DFT (PBEsol) gives the Ta adatom on Si-terminated C40 TaSi2(10-12) (ideal cut, lowest-energy termination) (remark: the same calculation in r2SCAN missed its lab check on pure metals' adatoms; its lowest form is Ta on Si's site plus Si adatom; a lower path may exist; uses lower magnetic states in which it wasn't relaxed; this ideal face wouldn't be stable in equilibrium) a saddle-point energy relative to the unreconstructed defect (across [010]) of 2.22 eV.